Simulation summary

Within r²SCAN, interstitial O in the Σ9 (221)[1-10] symmetric tilt GB of CsCl-structure RuAl (most stable interstitial site, one solute atom per 0.80 nm²) (remark: not checked against measurements) is found to have a segregation energy relative to an interstitial site in bulk RuAl (negative = favourable) of -1.29 eV.